## TiSi2O6 (space group C2/c), Al on Ti's site
the study of a defect (r2SCAN, against HSE06's band edges) results
defect formation energy at mid-gap under the most favorable growth conditions: 0.72 eV
mid-gap defect formation energy minimised over sites and allowed chemical potentials: 0.72 eV